| crystal | symmetry | system | functional | remark | result |
|---|---|---|---|---|---|
| InScYN3(100) | P4/nmm, no. 129 | 9.9 Å film | HISS | - | calculated energy band gap 1.9 eV |
| Pt3Fe2V | P4/mmm, no. 123 | - | PET-OMat-S (machine-learned potential) | - | formation energy from the elements -0.3 eV per atom |
| Ti2NbHfC4(010) | Cm, no. 8 | 6.3 Å film | GAM | - | DOS within ~0.2 eV of EF 0.466 states/eV per atom |
| TiLaNO2 | P1, no. 1 | - | HSE06 | - | calculated largest Eg near the Fermi energy 2.521 eV; calculated gap between the highest occupied and lowest unoccupied levels 2.521 eV |
| RhIr4Y2B4 | Fmmm, no. 69 | neutral V_Y center, 33-atom cell, from the pure elements | PBEsol | - | defect formation energy 3.5 eV |
| PtZr2Si2(100) | P4/mbm, no. 127 | 6.3 Å film | HISS+SOC | doubtful: it includes the strain energy of another functional's geometry | E_surf 2.1 J m-2 |
| orthorhombic SiSe2 | Ibam, no. 72 | In_Si center, 1 in 16 | r2SCAN+D3(BJ) | - | lattice parameter along the a axis 5.820 Å; cell parameter along the b axis 9.883 Å; unit-cell edge length c 5.897 Å; average of the 4 shortest interatomic distances from the doping site 2.578 Å; ΔV/V (per-atom volumes) 0.790 % |
| Ni2PdB | Cmcm, no. 63 | Cl_B center, 1 in 6 | BEEF-vdW | - | DOS within ~0.4 eV of EF 0.874 states/eV per atom |
| CuYAs2(100) | I4/mmm, no. 139 | 7.7 Å film | r²SCAN | - | calculated energy band gap 0.0 eV |
| AuPdPt4 | P4/mmm, no. 123 | neutral V_Au center, 24-atom cell | r²SCAN | - | DOS within ~0.4 eV of EF 1.336 states/eV per atom |
| PdV5(100) | C2/m, no. 12 | 13.3 Å film | r²SCAN | - | mean nearest-neighbour distance 2.473 Å; film thickness measured between the outermost atomic centers 11.89 Å; minimum interatomic distance 2.189 Å |
| MgZn4Se4Te | Imm2 | (010) surface, 8.2 Å film | r2SCAN+D4 | doubtful: it includes the strain energy of another functional's geometry | E_surf 0.5 J m-2 |